Computed values

a free-standing (010) film of 6 cation layers cut from monoclinic (P21/c) Hf0.5Zr0.5O2 (Hf and Zr in alternate planes, with 1 × (O added as a peroxide) on each face per 27 Å² cell) was studied in r2SCAN+rVV10 (remark: not checked against measurements), where its ECN of cation layer 1 from each surface, averaged over the two sides equals 6.55, its ECN of cation layer 2 from each surface, averaged over the two sides equals 6.65 and its ECN of cation layer 3 from each surface, averaged over the two sides equals 6.6.

Within r2SCAN+rVV10, a vacuum-separated ZrO2 (101) slab containing 8 cation planes and constructed from the tetragonal structure (space group P42/nmc) (bare slab, Miller indices for a 3.6 × 3.6 × 5.2 Å cell) (remark: not checked against measurements) is found to have an ECN of cation layer 1 from each surface, averaged over the two sides of 6.0, an ECN of cation layer 2 from each surface, averaged over the two sides of 6.9, an ECN of cation layer 3 from each surface, averaged over the two sides of 6.8 and an ECN of cation layer 4 from each surface, averaged over the two sides of 6.7.

a slab model of the orthorhombic Pca21 HfO2 (011) surface (free-standing, 8 cation layers) (polar axis along c, under +3% biaxial strain, clean surfaces labeled by the as-cut polarization) was studied in r2SCAN+rVV10 (remark: not checked against measurements; the film left that phase as it relaxed, and what it became depends on the search), where its ECoN in cation layer 1 (numbered from the positive face of the polarization) equals 5.4, its ECoN in cation layer 2 (numbered from the positive face of the polarization) equals 6.2, its ECoN in cation layer 3 (numbered from the positive face of the polarization) equals 5.9, its ECoN in cation layer 4 (numbered from the positive face of the polarization) equals 6.0, its ECoN in cation layer 5 (numbered from the positive face of the polarization) equals 6.0 and its ECoN in cation layer 6 (numbered from the positive face of the polarization) equals 5.9.

a free-standing (110) film of 14 cation layers cut from zinc blende (F-43m) ZnO (bare slab, Miller indices for a 4.5 × 4.5 × 4.5 Å cell) was studied in r2SCAN+rVV10 (remark: not checked against measurements), where its ECN of cation layer 1 from each surface, averaged over the two sides equals 2.9, its ECN of cation layer 2 from each surface, averaged over the two sides equals 4.0, its ECN of cation layer 3 from each surface, averaged over the two sides equals 4.0, its ECN of cation layer 4 from each surface, averaged over the two sides equals 4.0, its ECN of cation layer 5 from each surface, averaged over the two sides equals 4.0 and its ECN of cation layer 6 from each surface, averaged over the two sides equals 4.0.